Computed values

* cubic LaLuIr4 in F-43m, no. 216: DFT-r2SCAN shear modulus 74 GPa, Young's modulus 197 GPa
* trigonal Y2AuGa3 in P3m1, no. 156: DFT-r2SCAN shear modulus 53 GPa, Young's modulus 133 GPa
* tetragonal Sr2FeAlO6 in P4/mmm, no. 123: DFT-r2SCAN shear modulus 105 GPa, Young's modulus 261 GPa
* rhombohedral Rb2LiGaF6 in R-3m, no. 166: DFT-r2SCAN shear modulus 26 GPa, Young's modulus 67 GPa
* ScMg3 in Fm-3m: DFT-r2SCAN shear modulus 31 GPa, Young's modulus 77 GPa
* Ba4Y2Cu6NiO15 in Cmmm: DFT-r2SCAN shear modulus 55 GPa, Young's modulus 143 GPa
* Cu2ZnSiSe2S2 in C2: r2SCAN+rVV10 shear modulus 35 GPa
* Co4Ga3Ge in Im-3m: DFT-r2SCAN shear modulus 85 GPa, Young's modulus 221 GPa
* cubic Ho2Sn2O7 in Fd-3m, no. 227: DFT-r2SCAN shear modulus 104 GPa, Young's modulus 262 GPa
* monoclinic Ba24Cr7O44(SeO4) in Cm, no. 8: DFT-r2SCAN shear modulus 15 GPa, Young's modulus 41 GPa
* hexagonal Mn4FeGe3 in P-6c2, no. 188: DFT-r2SCAN shear modulus 57 GPa, Young's modulus 146 GPa
* hexagonal AlB2 in P6/mmm, no. 191: r2SCAN+rVV10 shear modulus 128 GPa, Young's modulus 315 GPa [measured: Young's modulus 500 GPa (single crystal, platelets, tensile, in platelet plane)]